Calculated properties

At the SCAN+rVV10 level, Ti2Te5Se (space group Pm, monoclinic) (remark: doubtful: it includes the strain energy of another functional's geometry) shows an energy of mixing from TiSe3 and TiTe3 in the P21/m structure of 0.819 meV/atom.